We ran RPBE//r2SCAN+rVV10 on the reaction NH3(g) → NH2* + H* (dissociative adsorption) at two neighbouring atoms of a step's edge (bare Si and bare Si) on otherwise H-covered 4H-SiC(000-1) with bilayer steps (2.62 nm² cell) (remark: r2SCAN+rVV10 missed its lab check on barriers; a spin crossing wasn't calculated) and found that its activation barrier (from the adsorbed state) is 0.03 eV and its reverse barrier is 2.19 eV.
When the reaction O-H* + SiHCl3 → O-SiHCl2* + HCl (first ligand exchange) on a-InGaZnO₄ slab with a surface OH concentration of 6.9 per nm² (simulation cell of area 1.16 nm²) is calculated with HSE06-D3(BJ)//r2SCAN+rVV10 (remark: r2SCAN+rVV10 missed its lab check on barriers; a higher saddle may lie on the way; one patch of a glass that a learned potential made; other bonds change too), the activation barrier (from the adsorbed state) is 0.43 eV and the overall barrier (largest rise from any state to a later one, desorption included) is 0.56 eV.
When the reaction EtOH → C2H5O* + H* (by C-H scission; EtOH = ethanol) on Mo(110) (clean surface) (supercell area of 1.12 nm²) is calculated with rev-vdW-DF2//r2SCAN+rVV10 (remark: r2SCAN+rVV10 missed its lab check on barriers), the activation barrier (from the adsorbed state) is 0.66 eV and the transition-state energy (relative to the separated reactants) is -0.27 eV.
We ran optB88-vdW//r2SCAN+rVV10 on the reaction SiMe3(NMe2) → C5H14NSi* + H* (by C-H scission, on the surface's metal atoms; SiMe3(NMe2) = (dimethylamino)trimethylsilane) on bare tetragonal W2N(001), of the β-Mo2N type (1.46 nm² cell) (remark: r2SCAN+rVV10 missed its lab check on barriers; a structure isn't fully relaxed; its electronic state is in doubt; the slab has a lower form) and found that its activation barrier (from the adsorbed state) is 0.61 eV and its transition-state energy (relative to the separated reactants) is -0.89 eV.